Simulation summary

Within MACE-MPA-0 (machine-learned potential), HgSnS2 (P4/mmm) (remark: without LO-TO splitting) is found to have a highest zone-center phonon frequency of 158 cm⁻¹.